Na4Sc3Se8Tm (space group R-3m) | DFT (r2SCAN) | E_f -1.88 eV/atom
BaCu2In (space group P63/mmc) | DFT (r2SCAN) | E_f -0.20 eV/atom
Br8CsNbTl2 (space group P2/m) | r2SCAN+rVV10 | E_f -1.13 eV/atom
As4Ni4Ta5 (space group I4/m) | DFT (r2SCAN) | E_f -0.46 eV/atom
C28H22N4O2 (space group P-1) | r2SCAN+rVV10 | E_f -0.03 eV/atom
Ca2AgGe (space group Fm-3m) | DFT (r2SCAN) | E_f -0.52 eV/atom
AsB3La4Rh12 (space group Im-3m) | DFT (r2SCAN) | E_f -0.70 eV/atom
CrRu2Si (space group Fm-3m) | DFT (r2SCAN) | E_f -0.52 eV/atom
BiRuY3 (space group P2_1/m) | r2SCAN+rVV10 | E_f -0.57 eV/atom
Ca2NaScTe4 (space group P2/m) | r2SCAN+rVV10 | E_f -1.60 eV/atom
CrMo5 (space group Cmmm) | DFT (r2SCAN) | E_f 0.09 eV/atom
Cu4Ni3Sc2 (space group Fmmm) | DFT (r2SCAN) | E_f -0.31 eV/atom
Ba2MnMoO6 (space group R-3m) | r2SCAN+U | E_f -2.61 eV/atom
BBrCdF4 (space group C2/m) | r2SCAN+rVV10 | E_f -2.49 eV/atom
Mg2IrAg (space group P4/mmm) | DFT (r2SCAN) | E_f -0.29 eV/atom
C16H12N2O2 (space group P-1) | r2SCAN+rVV10 | E_f -0.10 eV/atom